Simulation summary

YbBi2O4I (P4/mmm) by r2SCAN+SOC -> electronic DOS in a window of about ±0.4 eV centered on the Fermi energy 1.312 states/eV per atom
Y4PdS2 (Cmcm), neutral C interstitial, 28-atom cell, from the pure elements by DFT (r2SCAN) -> ΔEf -0.1 eV
Ta3Nb2W5 (P2/m), (110) surface, 9.5 Å film by DFT (r2SCAN) -> average nearest-neighbor distance 2.676 Å, extent of the slab's atomic coordinates along the surface normal 8.749 Å, separation of the closest pair of atoms 2.483 Å
NbPt3 (Pmmn), (100) surface, 9.1 Å film by DFT (LDA) -> work function 5.4 eV
LaY2BiTe2 (C2/m) by DFT (PBEsol) -> shear sound speed (polycrystalline) 2.006 km s⁻¹, Debye temperature ΘD from the average sound velocity 213.7 K
L12 Pt3In (Pm-3m), (311) surface, 4.8 Å film by r2SCAN+SOC -> work function 4.8 eV
(110)-oriented MnFeNi2 surface (Pmmm), 4.0 Å slab by DFT (PBEsol) (remark: not the ground state; doubtful: the cells may differ in a second way, such as a distortion that only some of them made, so their differences needn't come from the stated change) -> electronic DOS in a window of about ±0.2 eV centered on the Fermi energy 0.908 states/eV per atom, spin polarization near the Fermi level -54.64 %, largest atomic spin magnetic moment 3.515 μB
(111)-oriented Fe3Sn surface (Pm-3m), 8.6 Å slab by DFT (PBEsol) -> average nearest-neighbor distance 2.511 Å, extent of the slab's atomic coordinates along the surface normal 7.200 Å, separation of the closest pair of atoms 2.404 Å
PdBiS (P213), sulfur-site iodine (I_S), sublattice concentration 1/8 by DFT (PBEsol) -> energy of substitution 0.6 eV
TaPt, (110) film, about 9 Å thick ({11-22} on the underlying hexagonal axes) by DFT (PBEsol) -> electronic DOS in a window of about ±0.2 eV centered on the Fermi energy 0.790 states/eV per atom
IrIn3 (P42/mnm), indium-site aluminum (Al_In) (8-fold site), sublattice concentration 1/24 by DFT (r2SCAN) -> a-axis length 7.029 Å, lattice parameter c 7.194 Å, avg. dopant–NN distance (8 neighbors) 2.919 Å, atomic volume change ΔΩ/Ω0 -1.144 %
AlB2As3 (I-4m2), (100) surface, 8.9 Å film by hybrid DFT (HSE06) -> EA 4.8 eV
(001)-oriented CrP4 surface (C2/c), 10.6 Å slab by DFT (r2SCAN) (remark: doubtful) -> work function 4.9 eV
MgCu2SiSTe3 (Cm) by PBE0 -> computed Eg 2.4 eV
calcite-type FeBO3, neutral missing oxygen atom (V_O), cell size N_atoms = 40 by DFT (PBEsol) -> average displacement of first-nearest-neighbor atoms away from the defect site 0.839 Å, maximum host-atom displacement 1.077 Å
Pd2Cu3Ga8 (Cmmm) by DFT (PBEsol) -> lowest zone-centre optic mode frequency (negative when imaginary) 53.89 cm⁻¹